| formula | symmetry | case | experiment | method | remark | result |
|---|---|---|---|---|---|---|
| SnCd4O5 | I4/mmm, No. 139 | - | - | MACE-MPA-0 (machine-learned potential) | without LO-TO splitting | highest-frequency Γ mode without LO–TO splitting 382 cm-1 |
| Fe5Co2Ge | I4/mmm | - | - | SevenNet-0 (machine-learned potential) | without LO-TO splitting | highest-frequency Γ mode without LO–TO splitting 316 cm-1 |
| PbBeMgSiAs4 | C2, No. 5 | - | - | evGW0@r2SCAN | - | calculated minimum direct energy gap 0.719 eV |
| L10 NiCo | - | P4/mmm symmetry prior to optimization | NiCo (Fm-3m): ordered moment 1.8 μB (for Co, neutron diffraction) | PBEsol | - | electronic density of states near the Fermi level (within about 0.2 eV) 1.113 states/eV per atom; ⟨vF⟩ 3.205 10⁵ m/s; spin polarization around the Fermi energy -73.08 %; largest atomic spin magnetic moment 1.657 Bohr magnetons |
| Be7CdS5Se3 | P3m1, No. 156 | - | - | r2SCAN | - | hole eff. mass (directional harmonic avg.) 0.703 mₑ; median energy of optical excitations 7.376 eV |
| Li2BaSi | P63/mmc, No. 194 | - | - | PBEsol | - | electronic density of states near the Fermi level (within about 0.2 eV) 0.304 states/eV per atom |
| ZrTeSe | P1 | P1 order with 67% unlike pairs | - | r2SCAN | doubtful: it includes the strain energy of another functional's geometry | energy difference ΔE with respect to the Cm ordered configuration 2.002 meV/atom |
| C9H6AuClN3PS3 | P-1 | at 6 GPa | - | HISS | - | calculated minimum direct energy gap 3.940 eV; hole eff. mass (directional harmonic avg.) 1.244 mₑ |
| FeRuSrO6 | P-31c, No. 163 | (0001) biaxial strain, ε = -3% | - | mBEEF | - | largest atomic spin magnetic moment 2.399 Bohr magnetons |
| PdMnN2 | I-42d, No. 122 | uniaxially strained by -1.2% along [100] | - | v2-sregTM | - | electronic density of states near the Fermi level (within about 0.2 eV) 0.768 states/eV per atom |
| MnPdNi | C2/m | - | - | r2SCAN | - | electronic density of states near the Fermi level (within about 0.2 eV) 0.507 states/eV per atom; spin polarization around the Fermi energy -43.25 %; largest atomic spin magnetic moment 3.918 Bohr magnetons |
| Al7NiRh2Ru4 | C2/m, No. 12 | under 9 GPa pressure | - | r2SCAN | - | lattice parameter along the a axis 12.40 Å; cell length b 4.136 Å; unit cell dimension c 8.770 Å; mass per unit volume 8.136 g cm⁻³; average nearest-neighbor distance 2.506 Å; shortest Ru–neighbor distance in the first coordination shell 2.496 Å |
| Rh3Ta2Y2 | R-3m, No. 166 | - | - | PBEsol+DMFT | - | calculated band-gap energy 0.00 eV |
| MgAl2Se2Te2 | C2 | - | - | HSE03 | doubtful | hole eff. mass (directional harmonic avg.) 0.871 mₑ |
| Ti2Rh2ZnCu | C2/m | - | - | PBEsol | - | volume 14.3 Å³ per atom |
| Nb5W4Co | P4/mmm | +3% biaxial strain in the (100) plane | - | r2SCAN+SOC | not the ground state; doubtful | electronic density of states near the Fermi level (within about 0.2 eV) 0.720 states/eV per atom |
| MnFe3Co3 | Fmm2 | - | - | r2SCAN | - | lattice parameter along the a axis 2.856 Å; cell length b 4.060 Å; unit cell dimension c 28.14 Å; mass per unit volume 8.126 g cm⁻³; average nearest-neighbor distance 2.445 Å; shortest Co–neighbor distance in the first coordination shell 2.429 Å |
| CoFeCaSiGe | P4mm, No. 99 | - | - | r2SCAN | - | mass per unit volume 5.361 g cm⁻³; average nearest-neighbor distance 2.467 Å; lattice parameter along the a axis 3.904 Å; unit cell dimension c 20.77 Å; average of the 4 shortest interatomic distances from the Fe site 2.402 Å |
| GePBr | P63mc, No. 186 | under 1 GPa pressure | - | r2SCAN+D3(BJ) | - | ΔV/V -3.224 % |
| Co3RuAl2 | Cm | on the lattice of Co3NiAl2 | - | r2SCAN | - | electronic density of states near the Fermi level (within about 0.2 eV) 0.526 states/eV per atom; spin polarization around the Fermi energy -9.43 %; largest atomic spin magnetic moment 1.601 Bohr magnetons |
| AlAuSc | P-62m, No. 189 | - | - | PBEsol | - | volume 18.0 Å³ per atom |
| PdPt3Fe4 | Pmmm, No. 47 | - | - | PBEsol+DMFT | - | maximum PM-phase persistent d-shell moment 2.729 Bohr magnetons; maximum instantaneous local moment of a d shell 2.905 Bohr magnetons |
| BrI | Cmcm, No. 63 | -3% biaxial strain parallel to (001), zero out-of-plane strain | - | HSE06+D3 | - | electron band mass 0.67 mₑ |
| Fe5VTa4 | P4/mmm, No. 123 | - | - | r2SCAN | doubtful | E_f -0.03 eV/atom |
| C7H6ClNO2 | P-1, No. 2 | under 6 GPa pressure | - | r2SCAN+D3(BJ) | doubtful: the cell isn't fully relaxed | hole eff. mass (directional harmonic avg.) 3.340 mₑ |
| HfHg3Se2Br6 | P21/c, No. 14 | strained +2.25% in shear between [100] and [010] | - | r2SCAN50 | - | calculated band-gap energy 5.68 eV |
| Y6P2SbAs3 | Cm, No. 8 | - | - | r2SCAN | - | lattice parameter along the a axis 21.50 Å; cell length b 4.119 Å; unit cell dimension c 7.157 Å; mass per unit volume 5.234 g cm⁻³; average nearest-neighbor distance 2.884 Å; angle β between the conventional lattice vectors a and c 109.4 ° |
| AlPdLa | C2/m, No. 12 | - | - | MACE-MPA-0 (machine-learned potential) | - | Voigt–Reuss–Hill shear modulus 20.83 GPa; Hill Young's modulus EH 55.72 GPa; Poisson's ratio (Voigt–Reuss–Hill average) 0.337; longitudinal sound velocity vl (polycrystalline) 3.650 km s⁻¹; polycrystalline shear wave velocity 1.808 km s⁻¹; Debye temperature from elastic wave velocities 210.5 K |
| Nb11Ta | Immm, No. 71 | - | - | MACE-MPA-0 (machine-learned potential) | without LO-TO splitting | highest-frequency Γ mode without LO–TO splitting 206 cm-1 |
| ZrTiGe2O8 | I-4 | - | - | HSE06 | doubtful | electron band mass 8.56 mₑ |
| TaB2 | P6/mmm, No. 191 | fixed CrB2 cell | - | SevenNet-0 (machine-learned potential) | - | Voigt–Reuss–Hill shear modulus 156.8 GPa; Hill Young's modulus EH 426.9 GPa; C11 715.5 GPa; C12 406.4 GPa; C13 403.1 GPa; C33 754.7 GPa |
| Ba5AgZn4 | P4/mmm | - | - | PET-MAD-S 1.6 (machine-learned potential) | - | min. optical phonon freq. at Γ (imag. as negative) 19.84 cm-1 |